First-principles data

At the DFT-r2SCAN level, a random solid solution of Nb2.25Hf0.75Si2 in P4/mbm shows an average volume per atom of 16 A^3/atom.
According to PBE0, N at the O position in hexagonal lanthanum oxide (remark: N_O(+4) may not be converged; the host may rearrange around N_O(+2)) has a charge-state transition level (4+/2+) referenced to the VBM of 2.04 eV.
According to DFT-r2SCAN, the (10-11) surface of ilmenite-type magnesium metagermanate (O-terminated, with Ge beneath) has a surface energy σ of 1.6 J m⁻².
According to r²SCAN with HSE06 band edges, O vacancy in BiBO3 in P21/c (site 4e at 0.26 0.02 0.36) (remark: further charges may be stable) has a zero-phonon line for hole capture in charge state 0 of 2.64 eV, a lattice relaxation energy for hole capture by the 0 charge state of 1.12 eV, a mean phonon energy ħω for hole capture at q = 0 of 42 meV, a lower limit of the Huang-Rhys parameter for hole capture at q = 0 of 26.8, a crossing-point barrier for nonradiative multiphonon hole capture by the center in charge state 0 of 0.51 eV and a peak photon energy emitted if hole capture by the 0 charge state is radiative of 1.52 eV.
At the DFT-HSE06 level, the (110) surface of Sr5In2P6 in Pbam (ending in half a plane of Sr over P, from the bulk band edges) shows an ionization energy of 2.9 eV.
At the DFT-HSE06 level, H at an interstitial site in zinc-blende boron arsenide (remark: shallow levels aren't counted) shows a most positive stable charge state of 1 e and a minimum stable charge of -1 e.
At the DFT-r2SCAN level, the (1 0 1) surface of SrMg4Pd in Pmma (Mg-terminated, with Sr beneath) shows a workfunction of 3.2 eV.
At the r²SCAN with HSE06 band edges level, Sb at the Sn position in NASICON-type RbSn2(PO4)3 (direct coordinates 0 0 0.34, Wyckoff symbol 6c) (remark: further charges may be stable) shows a zero-phonon line for hole capture in charge state -1 of 3.79 eV, a lattice relaxation energy for hole capture by the -1 charge state of 1.38 eV, a mean phonon energy ħω for hole capture at q = -1 of 75 meV, a crossing-point barrier for nonradiative multiphonon hole capture by the center in charge state -1 of 1.05 eV, a peak photon energy emitted if hole capture by the -1 charge state is radiative of 2.41 eV and an emission bandwidth at room temperature for hole capture by a center of charge -1 of 0.80 eV.
At the r²SCAN with HSE06 band edges level, F at the O position in ordered In0.25Ga1.75O3 in P-1 (Wyckoff position 2i (0.06, 0.27, 0.04), at the chemical potential limit that most favours the defect) shows a formation energy with the Fermi level at midgap of -0.79 eV.
At the DFT-HSE06 level, the (100) surface of MgAl2S4 in Pnma (ending in Mg over 2 S, from the bulk band edges) shows an electron affinity of 3.3 eV.
At the r²SCAN with HSE06 band edges level, an Al vacancy defect in Al2Ge2O7 in C2/c (at the chemical potential limit most favorable to the defect) (remark: further charges may be stable) shows an E_f(q = -3, E_F = E_VBM) of 14.48 eV.
At the r²SCAN with HSE06 band edges level, Ba3Sc4O9 in R-3m shows a p-type Fermi-level pinning energy relative to the valence band maximum of 0.77 eV and an n-type Fermi-level limit below the conduction band edge of 0.20 eV.
At the DFT-r2SCAN level, the complex formed by a substitutional P atom and a substitutional Mg atom in diamond (carbon) shows a charge-state transition level (+/0) referenced to the VBM of 1.72 eV and a charge-state transition level (0/-) referenced to the VBM of 2.61 eV.
According to DFT-HSE06, the (101) surface of Cu2BeSiSe4 in I-42m (ending in half a plane of Be over Se, from the bulk band edges) has an electron affinity of 4.2 eV.
At the DFT-r2SCAN level, the (1 1 1) surface of Cu2ZnSiSe2S2 in Fmm2 (terminated by a half-occupied layer of Zn, with S beneath, from the bulk band edges) shows an electron affinity of 4.2 eV.
According to DFT-HSE06, interstitial O in monoclinic Dy2O3 in C2/m (remark: 4f levels left out) has a charge-state transition level (+/0) referenced to the VBM of 0.24 eV, a charge-state transition level (+/0) under the CBM of 5.32 eV, a charge-state transition level (0/2-) referenced to the VBM of 2.44 eV and a charge-state transition level (0/2-) under the CBM of 3.12 eV.